Formula & Symmetry & System & Functional & Remark & Result \\
\hline
Hf2GaO (hafnium gallium oxide) & P63/mmc & - & DFT-r2SCAN & - & lowest zone-centre optic mode frequency (negative when imaginary) 58.38 cm^-1 \\
In2Al3P4Sb & R3m & +2% biaxial (11-20) strain at constant perpendicular cell length & r2SCAN+D3(BJ) & - & energy relative to the unstrained structure 10.31 meV per atom; average in-plane stress (σxx + σyy)/2 (tensile > 0) 3.315 GPa \\
SrPdSb & P-6m2 & +2% uniaxial strain along [1-100] & DFT-HSE06 & - & mean atomic volume 28 Å³/atom \\
In3Ga2Tl2P7 (indium gallium thallium phosphide) & R3m & - & PET-OMat-S (machine-learned potential) & - & lowest zone-centre optic mode frequency (negative when imaginary) 25.68 cm^-1 \\
Ag2N2C2SO & Pm & - & rVV10 & - & ρ_calc 3.767 g/cc; average nearest-neighbor distance 1.485 Å; a 3.624 Å; unit-cell parameter b 6.675 Å; unit-cell parameter c 5.755 Å; angle β between the conventional lattice vectors a and c 90.84 deg \\
Na2In2SeTe3 & C2 & - & DFT-HSE06 & - & calculated minimum direct band gap 2.181 eV \\
CaTeF6 & C2/m & - & DFT-r2SCAN & - & ε∞ (isotropic average) 2.137; polarization-averaged long-wavelength refractive index 1.462 \\
Cd2Hg4SeS5 & Cm & - & DFT-PBEsol & - & E_f -0.3 eV per atom \\
Be2CdHgTe4 & I-4 & - & DFT-PBEsol & - & mean atomic volume 27 Å³/atom \\
VCu & Cmmm & on the lattice of VIr & DFT-r2SCAN & - & average nearest-neighbor distance 2.449 Å; ⟨dNN⟩ (Cu site, 13-fold coordination) 2.729 Å \\
HfPtS2Se2 & C2/m & - & DFT (LDA) & - & mean atomic volume 21 Å³/atom \\
BaNbNiAs2 (barium niobium nickel arsenide) & I-4m2 & - & AM05 & - & mean atomic volume 21 Å³/atom \\
SrAg2GeP & I4mm & - & MACE-MPA-0 (machine-learned potential) & - & compression modulus 60 GPa \\
LaPd2Si (lanthanum palladium silicide) & R-3m & - & DFT-PBEsol & without LO-TO splitting & ω_max(Γ) 308 cm^-1 \\
MoPt3 intermetallic & Pmmn & -0.8% (100) biaxial strain & PET-OMat-S (machine-learned potential) & - & mean atomic volume 15 Å³/atom \\
ZnRu2B2 (zinc ruthenium boride) & P4/mbm & - & r2SCAN+SOC & - & density of states N(E) averaged over approximately EF ± 0.2 eV 0.353 states/eV per atom \\